| Crystal | Space group | Case | Method | Figure of merit zT at 900 K and optimal hole doping, with κl scaled from its 300 K value |
|---|---|---|---|---|
| intermetallic Ca7Sn2Bi2 | R-3m, no. 166 | temperature: 300 | derived from AMSET without the carriers' screening of phonons (r2SCAN's bands fitted to HSE06's, with spin-orbit coupling), and from the phonons' Boltzmann equation (r2SCAN) | 0.47 |
| lanthanum copper bismuth antimonide La3Cu3BiSb3 | R3c, no. 161 | temperature: 300 | derived from AMSET without the carriers' screening of phonons (r2SCAN's bands fitted to HSE06's, with spin-orbit coupling), and from the phonons' Boltzmann equation (r2SCAN) | 1.67 |
| ZnTeO4 | P2/c, no. 13 | - | derived from AMSET without the carriers' screening of phonons (r2SCAN's bands fitted to HSE06's, with spin-orbit coupling), and from the phonons' Boltzmann equation (r2SCAN) | 0.090 |